mBJ gives NaBiPb2O6 in P4mm (remark: doubtful) a hole conductivity effective mass (directional harmonic mean) of 1.855 m0.

DFT-LDA predicts that Co6Al5Ga3 in Pm (Pm order with 58% unlike pairs) has a theoretical band gap of 0.00 eV.

HSE03 predicts that TiSiC2 in P63mc (-1.5% uniaxial strain along [11-20]) has a theoretical band gap of 1.65 eV.

MACE-MPA-0 (machine-learned potential) gives SrCu6F8 in R-3 (+0.75% biaxial strain in the (0001) plane) a strain-induced change in total energy of 0.332 meV atom⁻¹ and an average in-plane stress (tensile positive) of 0.542 GPa.

r²SCAN gives Y4Pb3Si5 in C2 a cell volume per atom of 24.3 Å³ per atom.

LAK predicts that Zr2OF5 in I4/mmm has an average DOS within approximately ±0.2 eV of the Fermi level of 0.478 states/eV per atom.

HSE gives Ag3AsO3 in R3c (+1.5% biaxial strain in the (0001) plane) a theoretical band gap of 2.94 eV.

LAK predicts that SrPdAs in P-6m2 (on the lattice of BaPdAs) has an average DOS within approximately ±0.2 eV of the Fermi level of 0.471 states/eV per atom and a mean Fermi velocity ⟨vF⟩ of 6.053 10⁵ m/s.